r2SCAN gives HfTiSi2O8 (001) (Immm, no. 71) (9.6 Å slab) an ionisation energy of 7.2 eV.
HSE06 gives YAlN2 (010) (Pna21, no. 33) (14.0 Å slab) an ionisation energy of 4.5 eV.
HSE06 predicts that a (001) film of NdTeCl (about 8 Å thick, with S for the outermost Te) has an ionisation energy of 6.3 eV.
LDA predicts that a (100) film of CaAl2Te4 (thickness t ≈ 12 Å (ordered-cell indices), Se substitution at the outermost Te sites) has an ionisation energy of 5.9 eV.
HSE06 predicts that B4PAs2Sb (11-20) (R3m, no. 160) (8.5 Å slab) has an ionisation energy of 5.4 eV.
mBEEF predicts that Ba2SrSeO6 (110) (Fm-3m, no. 225) (11.8 Å slab) has an ionisation energy of 4.9 eV.
PBEsol gives Mg2Cd2HgTe5 (100) (Imm2, no. 44) (9.2 Å slab) an ionisation energy of 5.5 eV.
HSE06 predicts that RbLi2F3 (100) (Immm, no. 71) (9.6 Å slab) has an ionisation energy of 8.3 eV.
r2SCAN gives the (10-10) surface of SrSiV2O8 (P-3) (4.6 Å film) an ionisation energy of 7.6 eV.
HSE06 predicts that a sheet of GaSF (remark: doubtful) has an ionisation energy of 7.8 eV.
vdW-DF2 predicts that K6O2Se (11-20) (P-31m, no. 162) (13.8 Å slab) has an ionisation energy of 2.7 eV.
PBEsol gives the (11-20) surface of AISe (AgInSe2) (R3m, no. 160) (4.3 Å slab) an ionisation energy of 5.8 eV.
HSE06 predicts that CsNa2H2F (010) (Immm, no. 71) (6.9 Å slab) has an ionisation energy of 4.7 eV.
SG4 gives BaCaCdAsBi (100) (Cmc21, no. 36) (4.6 Å slab) an ionisation energy of 2.8 eV.
HSE06 gives the (100) surface of sodium aurate (NaAuO2) (Cmcm, no. 63) (9.0 Å slab) an ionisation energy of 5.6 eV.
LDA gives Cd6S2Se3Te (10-10) (P31m, no. 157) (6.4 Å slab) an ionisation energy of 6.0 eV.
r2SCAN gives the (110) surface of In2Te (C2/m) (8.2 Å film) an ionisation energy of 4.5 eV.
PBEsol+D3 gives LiCaGaN2 (010) (P21/c, no. 14) (3.4 Å slab) an ionisation energy of 3.9 eV.
LDA gives the (110) surface of CaPtAs (Pmc21) (11.7 Å film) an ionisation energy of 4.0 eV.
r2SCAN predicts that ordered Ga2Se1.5Te1.5 (010) (Cm, no. 8) (4.0 Å slab) has an ionisation energy of 5.7 eV.
r2SCAN+SOC predicts that In2GaPSb2 (100) (I-4m2, no. 119) (8.7 Å slab) has an ionisation energy of 4.7 eV.
PBEsol predicts that the (11-20) surface of HgZn2S3 (R3m) (3.9 Å film) has an ionisation energy of 6.0 eV.
HSE06 gives AgPbSeF (100) (P4/nmm, no. 129) (12.3 Å slab) an ionisation energy of 5.2 eV.
PBEsol gives Pb5SnS4Se2 (10-10) (P-3m1, no. 164) (7.3 Å slab) an ionisation energy of 4.9 eV.
r2SCAN gives a sheet of plumboselite (Pb3SeO5) (Cmc21) (1 layer) an ionisation energy of 5.7 eV.
HSE06 gives ordered Mg0.4Cd0.6S (010) (Imm2, no. 44) (10.2 Å slab) an ionisation energy of 6.5 eV.
LDA predicts that the (100) surface of BiAs3Se6 (P21/m) (21.9 Å film) has an ionisation energy of 5.4 eV.
PBEsol predicts that the (110) surface of monoclinic ZrO2 (P21/c) (3.6 Å film) has an ionisation energy of 6.5 eV.
HSE12 gives LuH2O2Cl (010) (P21/m, no. 11) (3.5 Å slab) an ionisation energy of 7.8 eV.
LDA gives MgBeSe2 (110) (I-42d, no. 122) (10.0 Å slab) an ionisation energy of 6.2 eV.
r2SCAN predicts that SrMgGe (001) (Pnma, no. 62) (12.7 Å slab) has an ionisation energy of 2.3 eV.
HISS predicts that ordered Si0.5Ge0.25Sn0.25 (100) (Fmm2, no. 42) (12.1 Å thick hydrogen-passivated film) has an ionisation energy of 4.9 eV.